Hg2SnGeAs4 (space group I-4), (101) surface by r²SCAN+rVV10 -> γ_surf 0.62 J m-2